First-principles data

At the GGA-PBEsol level, Ag2MgI4 (P-42m) shows a total (electronic + ionic) dielectric constant of 6.3.
At the GGA-PBEsol level, Cs2AgAs (Cmcm) (+3% biaxial strain in the (001) plane) (remark: doubtful) shows a total (electronic + ionic) dielectric constant of 13.5.
At the GGA-PBEsol level, Na2ThAs2 (P-3m1) (on the lattice of Na2ThP2) shows a total (electronic + ionic) dielectric constant of 20.3.
According to r²SCAN, Rb2LiIrBr6 (P-3m1) has a total (electronic + ionic) dielectric constant of 7.6.
At the DFT-LDA level, trigonal potassium hexahydridosilicate shows a total (electronic + ionic) dielectric constant of 6.8.
At the GGA-PBEsol level, Li2ScGaTe4 (I-4) shows a total (electronic + ionic) dielectric constant of 9.7.
At the r²SCAN level, HfSnO4 (C2/c) (+0.75% biaxial strain in the (100) plane) shows a total (electronic + ionic) dielectric constant of 21.3.
According to r²SCAN, Na2In3Br5 (C2/m) has a total (electronic + ionic) dielectric constant of 22.6.
According to GGA-PBEsol, ordered Ga0.25Al0.75N (Pmn2_1) has a total (electronic + ionic) dielectric constant of 9.1.
At the r²SCAN+D3(BJ)-ATM level, SrInO6I (P312) shows a total (electronic + ionic) dielectric constant of 8.8.
According to r²SCAN, SrAl2SnO6 (R-3) has a total (electronic + ionic) dielectric constant of 8.9.
According to r²SCAN, Mg4ZnCdS6 (C2/m) (at 20 GPa) has a total (electronic + ionic) dielectric constant of 12.2.
At the GGA-PBEsol level, KNa2ZnH5 (Immm) (-1% biaxial strain in the (001) plane) shows a total (electronic + ionic) dielectric constant of 14.0.
At the r²SCAN level, CdSbS2Br (C2/m) shows a total (electronic + ionic) dielectric constant of 34.6.
At the GGA-PBEsol level, AgHgBiF6 (P3) shows a total (electronic + ionic) dielectric constant of 24.7.
At the r²SCAN level, Ti3Si4C7 (R3m) (-2% biaxial strain in the (10-10) plane) shows a total (electronic + ionic) dielectric constant of 16.9.
According to SG4, Na2RbPS4 (I-42m) has a total (electronic + ionic) dielectric constant of 7.4.
According to GGA-PBEsol, BaPb3O4 (I4mm) (+1.5% uniaxial strain along [100]) has a total (electronic + ionic) dielectric constant of 18.9.
At the GGA-PBEsol level, Zn2InGa3O8 (R-3m) shows a total (electronic + ionic) dielectric constant of 11.8.
At the r²SCAN level, InGa3S2Te4 (P1) shows a total (electronic + ionic) dielectric constant of 11.7.
According to r²SCAN, AuSnAs (R3m) (remark: doubtful) has a total (electronic + ionic) dielectric constant of 12.9.
At the r²SCAN level, RbSrCaO6I (R3) (at 5 GPa) shows a total (electronic + ionic) dielectric constant of 8.6.
According to r²SCAN+D3(BJ), 2H-silver aluminium oxide has a total (electronic + ionic) dielectric constant of 10.0.
According to r²SCAN, Sr6ZrO8 (Fm-3m) (+3% uniaxial strain along [111]) has a total (electronic + ionic) dielectric constant of 14.6.